HfWRu2 (space group Pmmm) | WC | DOS near EF (about ±0.2 eV): 1.020 states/eV per atom | average vF: 3.728 10⁵ m/s
AgCu3Ni2Sn2 (space group Pmm2), +1.5% uniaxial strain along [100] | r2SCAN | DOS near EF (about ±0.2 eV): 0.419 states/eV per atom | E(ε) − E(0): 0.875 meV atom⁻¹ | σ (uniaxial, tension positive): 1.164 GPa
MoTi2Al (space group Fm-3m) | PBEsol | DOS near EF (about ±0.2 eV): 0.718 states/eV per atom | average vF: 3.120 10⁵ m/s
TaNbCo4 (space group F-43m), +2% uniaxial strain along [001] | PBE | DOS near EF (about ±0.2 eV): 1.533 states/eV per atom | spin polarization around the Fermi energy: -12.65 % | largest local magnetic moment (spin contribution): 0.274 μB | E(ε) − E(0): 3.867 meV atom⁻¹ | σ (uniaxial, tension positive): 4.931 GPa